We ran r²SCAN+rVV10 on ordered Cs0.5Li0.5BiSe2 in Cmcm and found that its ΔH_f is -0.86 eV/atom.